Calculated properties

Calculations on the In$_{2}$AsP(110)–CaGe interface with r2SCAN yield an interface energy of -0.36 J/m^2.